Simulation summary

## clean monoclinic HfO2(001) surface, F atom (bonded to 2 Hf of the surface; F-surface Hf 2.06 to 2.16 Å) of reacted ClF3 (split into ClF (on O) and 2 × F (on Hf)), surface concentration Γ = 0.95 nm⁻²
HSE06 ΔSCF on r2SCAN+rVV10 geometries results
remark: its lab check passed, but had no case like this; the surface is metastable, as it has a lower form; other products may be lower
F 1s binding energy (referenced to the vacuum level of the adsorbate-free surface, calibrated to one measured line): 690.39 eV

## hydroxylated monoclinic ZrO2(-111) surface (4.5 bridging OH/nm²), F atom (bonded to W; one of 3 alike) of intact adsorbed WF6, surface concentration Γ = 0.75 nm⁻²
r2SCAN ΔSCF on r2SCAN+rVV10 geometries results
remark: its lab check passed, but had no case like this; a bond of the surface opens; less sure, as electrons probably drifted into a level that the hole pulls down
F 1s binding energy (referenced to the vacuum level of the adsorbate-free surface, calibrated to one measured line): 689.89 eV